Calculated properties

Crystal, Space group, Theory, Remark, "E_mix (ref. PbI2 and SnI2, both P-3m1) [meV per atom]"
SnPbI4, P2/m, LDA, doubtful: it includes the strain energy of another functional's geometry, 0.324